Computed values

| Formula | System | Functional | Remark | Overall reaction energy per atom removed [eV] |
|---|---|---|---|---|
| hexacoordinate site on the (01-12) face of GaF3 | reaction Ga* + 3 F* + 2 SiCl4(g) → Ga vacancy + GaFCl2(g) + 2 SiFCl3(g) at a top Ga atom (originally bonded to 6 F), surface unit cell of 2.01 nm² | ωB97M-V//r2SCAN+rVV10 | r2SCAN+rVV10 missed its lab check on which materials etch | 2.52 |
| bare β-Ga2O3(010) | reaction Ga* + 3 HCl(g) + 2 pyridine(g) → Ga vacancy holding 3 H + GaCl3(py)2(g) (py = pyridine) at a top Ga atom (originally bonded to 3 O), 1.37 nm² cell | rev-vdW-DF2//r2SCAN+rVV10 | not checked against measurements; the surface is metastable, as it has a lower form | -5.64 |